We ran ωB97M-V/C-PCM//B3LYP-D4 on Si-Si bond cleavage in Si(SiH$_{3}$)$_{2}$(OH)-SiH$_{3}$ (a cluster model of silicon) by NH$_{3}$ in aqueous solution (3 extra explicit H2O, [etchant] = 1 M, associative pathway) (remark: this method missed its lab check; no saddle was found, so a constrained structure stands in for it) and found that its Gibbs free energy of the first transition state (Si-N bond formation) relative to the separated reactants at 25 °C is 58.4 kJ mol⁻¹ and its ΔG(TS2, Si–Si cleavage) vs. separated reactants at 25 °C is 120.9 kJ mol⁻¹.
We ran LC-ωPBE-D3(BJ)/SMD//B3LYP-D4 on the aqueous-phase HF plus H$_{3}$O⁺ step cleaving the Ge-Ge bond of Ge(GeH$_{3}$)$_{2}$(OH)-GeH$_{3}$ (cluster representation of germanium) (associative mechanism, 3 additional explicit waters, preformed etchant complex at 1 mol/L) (remark: this method missed its lab check; a structure keeps a stray imaginary mode) and found that its Gibbs free energy of the first transition state (Ge-F bond formation and H transfer) relative to the separated reactants at 25 °C is 19.2 kJ mol⁻¹.
We ran PBE0-D3(BJ)/SMD//B3LYP-D4 on the aqueous oxidation of the Si-Ge bond of SiH2-Ge on an edge of a ten-atom cage cut from silicon and capped with H, as on a (100) face, with Si elsewhere (a cluster model of SiGe) by H2O2 (3 additional explicit water molecules, 1 M etchant, stepwise oxidation) (remark: this method missed its lab check; in ωB97M-V/SMD it lies below a neighboring minimum, so is no barrier from that side) and found that its first transition-state Gibbs energy referenced to infinitely separated reactants (silicon–oxygen bond formation and 2 hydrogen transfers, 25 °C) is 88.9 kJ mol⁻¹.
We ran LC-ωPBE-D3(BJ)/SMD//B3LYP-D4 on H$_{2}$PO$_{4}$⁻-induced rupture of the Si–O linkage of Si(OH)$_{3}$-OH in aqueous medium (3 extra explicit H2O, [etchant] = 1 M, associative pathway) (remark: this method missed its lab check) and found that its Gibbs free energy of the first transition state (Si-O bond formation) relative to the separated reactants at 25 °C is 39.2 kJ mol⁻¹, its G(first intermediate, adduct) − G(separated reactants) at 25 °C is 36.8 kJ mol⁻¹, its relative Gibbs energy of TS2 (2 H transfers, 25 °C, separated reactants = 0) is 54.4 kJ mol⁻¹, its relative Gibbs energy of the adduct INT2 (25 °C, separated reactants as zero) is 47.0 kJ mol⁻¹ and its free energy of adduct intermediate IM3 with respect to the isolated reactants at 25 °C is 45.2 kJ mol⁻¹.